First-principles data

[r2SCAN+rVV10] BaAgTeBr (P4/nmm): valence-band separation Ev1 − Ev2 = 0.16 eV
[r2SCAN+rVV10] C9H13CuIN9S3 (P-1): calculated min. direct gap = 1.45 eV, calculated band gap in the presence of spin-orbit coupling = 1.43 eV